Task: estimate the r2SCAN result for an O atom (bonded to 1 In, 1 Ga and 1 Zn at 1.78 to 2.10 Å) in a-InGaZnO (In:Ga:Zn = 3:1:1) (defect-free, quenched sample 6) (remark: such values missed their lab check; a learned potential made the glass).
Answer: quadrupole coupling C_Q of ¹⁷O 4.92 MHz and field-gradient asymmetry η 0.62

Q: What does HSE06 on r2SCAN geometries give for an O atom (bonded to 3 Ga at 1.87 to 2.03 Å) in a-InGaZnO (In:Ga:Zn = 1:4:1) (defect-free, quenched sample 8) (remark: such values missed their lab check; a learned potential made the glass)?
A: The quadrupole coupling C_Q of ¹⁷O is 6.05 MHz.

Q: What does HSE06 on r2SCAN geometries give for an O atom (bonded to 2 Ga and 2 Zn; to 2 Ga and 1 Zn without the defect; 3.65 Å from the defect) at an O vacancy (charge +2; the missing O was bonded to 1 Ga and 3 Zn; nearest metals Ga at 2.2 Å, Zn at 2.7 Å, Zn at 2.8 Å, Zn at 2.8 Å and Zn at 3.1 Å) in a-GaZnO (Ga:Zn = 1:1) (remark: such values missed their lab check; a learned potential made the glass; includes a lasting rearrangement of the glass)?
A: The quadrupole coupling C_Q of ¹⁷O is 2.55 MHz.

Q: What does HSE06 on r2SCAN geometries give for an O atom (bonded to 2 In and 2 Zn at 1.97 to 2.23 Å) in a-InGaZnO (In:Ga:Zn = 2:1:3) (defect-free, quenched sample 6) (remark: such values missed their lab check; a learned potential made the glass)?
A: The quadrupole coupling C_Q of ¹⁷O is -1.93 MHz.

Task: estimate the r2SCAN result for an O atom (bonded to 2 In and 1 Ga; 3.97 Å from the defect) at an O vacancy (charge +2; the missing O was bonded to 1 In and 2 Ga; nearest metals Ga at 1.8 Å, In at 1.9 Å, Ga at 2.9 Å, Ga at 3.2 Å and In at 3.7 Å) in a-InGaO (In:Ga = 1:1) (remark: such values missed their lab check; a learned potential made the glass).
Answer: quadrupole coupling C_Q of ¹⁷O 4.57 MHz and field-gradient asymmetry η 0.48

Q: What does LAK on r2SCAN geometries give for an O atom (bonded to 1 In and 2 Ga; 2.84 Å from the defect) at interstitial H (charge -1; as H on metal; nearest metals Ga at 1.8 Å, In at 1.9 Å, Ga at 3.1 Å, Ga at 3.3 Å and Ga at 3.3 Å) in amorphous In-Ga-Zn oxide (In:Ga:Zn = 1:3:2) (remark: such values missed their lab check; a learned potential made the glass; usually not the lowest form at this charge; includes a lasting rearrangement of the glass)?
A: The quadrupole coupling C_Q of ¹⁷O is 3.72 MHz.

Task: estimate the LAK on r2SCAN geometries result for an O atom (bonded to 1 In, 2 Ga and 1 Zn; 2.61 Å from the defect) at an O vacancy with one H 2.3 Å away (charge -1; as H on metal; the missing O was bonded to 2 In and 2 Zn; the metals nearest to the vacant site are Zn at 1.6 Å, In at 1.8 Å, Zn at 1.9 Å, In at 2.3 Å and Ga at 3.4 Å) in amorphous InGaZnO4 (cooled at 270 K/ps) (remark: such values missed their lab check; a learned potential made the glass; it may ionize in a larger cell; metals trap two of the electrons, and in HSE06 such forms are almost never as stable as charge +1; the sign means little, as η is near 1).
Answer: quadrupole coupling C_Q of ¹⁷O 1.96 MHz

Q: What does r2SCAN give for an O atom (bonded to 2 In and 2 Ga; 3.80 Å from the defect) at interstitial H (charge -1; as H on metal; nearest metals In at 1.7 Å, In at 2.1 Å, In at 2.9 Å, Ga at 3.0 Å and In at 3.6 Å) in a-InGaO (In:Ga = 3:1) (remark: such values missed their lab check; a learned potential made the glass; usually not the lowest form at this charge; includes a lasting rearrangement of the glass)?
A: The quadrupole coupling C_Q of ¹⁷O is 3.04 MHz and the field-gradient asymmetry η is 0.65.